amorphous SiO2 with 4.1 OH per nm², reaction O-H* + SiMe2(tBu)(NMe2) → O-SiMe2(tBu)* + HNMe2 (SiMe2(tBu)(NMe2) = (tert-butyl)(dimethylamino)dimethylsilane), 1.45 nm² cell / optB88-vdW//r2SCAN+rVV10 (remark: r2SCAN+rVV10 missed its lab check on barriers; a lower path may exist; one patch of a glass that a learned potential made; the slab has a lower form) / activation barrier (from the adsorbed state) 0.71 eV / transition-state energy (relative to the separated reactants) -0.57 eV